First-principles data

Q: What does PBE give for zirconium incorporated on the tantalum sublattice (Zr_Ta) in TaV4Cr (F-43m) (1 in every 4 substituted)?
A: The substitution energy is 0.64 eV.

Q: What does PBEsol give for Sb substituting for S in zinc-blende ZnS (F-43m) (1 in 16)?
A: The substitution energy is 3.31 eV.

Q: What does LDA give for Br substituting for Te (site 2 of 3) in BiTe (P-3m1) (1 in 18) (remark: doubtful: it includes the strain energy of another functional's geometry)?
A: The substitution energy is -0.32 eV.

Q: What does r2SCAN give for boron incorporated on the carbon sublattice (B_C) (site 4 of 5) in germanium carbide (GeC) (P3m1) (1 in every 20 substituted) (remark: doubtful)?
A: The substitution energy is 0.89 eV.